Calculations on CuRuSc2 in Fm-3m, No. 225 with HISS yield a bulk modulus K of 126 GPa.

With PET-OMAD-S (machine-learned potential), we obtain for Zr3In2S6 in C2/m a bulk modulus K of 43 GPa.

With PET-MAD-S 1.6 (machine-learned potential), we obtain for Ti5Ga3 in Cmmm a bulk modulus K of 106 GPa.

With MEAM (force field), we obtain for MnFe3Co in I4mm a bulk modulus K of 177 GPa.